DFT results

Ni2Cu in Immm was studied in HSE06, where its formation energy from the elements equals -0.01 eV atom⁻¹.
monoclinic V2W2Mo3 in C2/m ((001) in-plane biaxial strain of -2.25%) was studied in LDA (remark: doubtful: the average over energy may be far from the value at the Fermi level itself, and can even change the other way), where its mean density of states in a window of roughly ±0.2 eV centred on EF equals 0.518 states/eV per atom.